First-principles data

Compound, System, Functional, Remark, Activation barrier for moving 10 Å from the ground-state site [eV]
added K atom in a-SnO2, "charge state +1, averaged over cells", PBEsol on r²SCAN geometries, not checked against measurements; a learned potential made the glass, 3.50
added Ni atom in a-Hf2Si2O5N2, "charge state +1, averaged over cells", PBEsol on r²SCAN geometries, not checked against measurements; a learned potential made the glass, 1.64